With r2SCAN+U+rVV10, we obtain for Mn3Ga2O8 [C2/m, No. 12] (remark: the magnetic order is undecided) a highest magnetic moment on any atom of 3.34 μB, a saturation magnetic polarisation Js of 0.94 T and an E(lowest non-FM order) − E(FM) of 1 meV per magnetic atom.
Calculations on MgHg2Cd2Se5 [I-4m2] with r2SCAN+rVV10 yield a computed minimum direct band gap of 0.50 eV.
With the study of a defect (r2SCAN+rVV10, against HSE06's band edges), we obtain for a zinc interstitial defect (Zn(i)) in Cu2InGaTe2Se2 [C2, No. 5] an E_f(defect) at EF = (EV + EC)/2 for the most favorable chemical potentials of 2.39 eV and a formation energy of the interstitial with the Fermi level at midgap, referenced to the pure element of 1.56 eV.
With r2SCAN+D4, we obtain for AlGeSe [R-3m] an incompressibility of 35 GPa.